We ran r²SCAN+rVV10 on the reaction Ge-H* + SiH3(NiPr2) → Ge-SiH3* + HNiPr2 (ligand exchange on a hydrogen-ended surface) on Ge(111) surface with every top-layer Ge atom singly H-terminated (periodic surface cell, 1.25 nm²) and found that its Si-Ge bond length of the newly formed bond in the product is 2.38 Å.